1. cubic V6CoSn (#200): r2SCAN with spin–orbit coupling magnetocrystalline anisotropy K 0.38 MJ/m³, magnetocrystalline energy 0.26 meV per magnetic atom
2. PbAm3I8 (P3m1): HSE06 computed direct gap Eg^dir 1.47 eV
3. orthorhombic Mg8RuIr2 (#71): r2SCAN (remark: metallic, and in good metals electrons carry most of the heat) B/G ratio 2.20, compressional wave velocity 4.84 km s⁻¹, transverse elastic wave velocity vt 2.57 km s⁻¹, mean sound speed 2.88 km s⁻¹, Debye characteristic temperature 330 K, minimum lattice thermal conductivity κ_min 0.83 W/m·K
4. monoclinic LiAg2NpCl8 (#10): HSE06 computed E_gap 0.09 eV
5. tetragonal SrNbRuAs2 (#119): r2SCAN Re εr at 633 nm wavelength 4.6, imaginary relative permittivity (2nk) at 633 nm 16
6. La2GaSiBr2 (P3m1): r2SCAN+rVV10 V/N 28.1 Å3/atom
7. tetragonal MnPd4 (#87): r2SCAN mean atoms-in-molecules (AIM) charge on Mn 0.97 e, mean atoms-in-molecules (AIM) charge on Pd -0.24 e
8. monoclinic Ca2LaNbO6 (#7): r2SCAN 5d orbital population per La atom (occupied states) 1.2, centre of gravity of the occupied La 5d states with respect to the top of the valence band -2.20 eV, 4f orbital population per La atom (occupied states) 0.2, centre of gravity of the occupied La 4f states with respect to the top of the valence band -1.26 eV, 4d orbital population per Nb atom (occupied states) 2.5, centre of gravity of the occupied Nb 4d states with respect to the top of the valence band -3.18 eV